DFT results

r2SCAN gives a (001)-oriented BaMgS2 surface (Pmmn) (d_slab = 9.4 Å) a CBM depth below vacuum of 1.9 eV. r2SCAN predicts that TiNbPdZn (P4mm) has a cell length a of 2.824 Å and a unit-cell edge length c of 7.914 Å. PBEsol predicts that the point defect Al_{Pd} (site 3 of 3) in tetragonal palladium sulfide (1/16 substitution) has an energy of substitution of -0.9 eV. HSE06 gives a (100)-oriented Cr2MnZnF8 surface (C2/m) (d_slab = 10.2 Å) (remark: not the ground state) a valence band maximum below the vacuum level of 3.7 eV. PBEsol gives the neutral point defect Fe_{Mn} in MnFeAl2 (I-4m2) (36 atoms per supercell, pure elements as reference) a formation energy E_f of -0.2 eV. r2SCAN gives a (100)-oriented ordered In0.8Al0.2As surface (I-4) (d_slab = 9.5 Å) a valence band maximum below the vacuum level of 4.8 eV. PBEsol predicts that the point defect Nb_{Al} in TaCo2Al (Fm-3m) (1/8 substitution) has an energy of substitution of 2.2 eV. PBEsol gives the point defect Zr_{Ti} in B11 TiAg (P4/nmm) (1/16 substitution) an energy of substitution of 0.2 eV.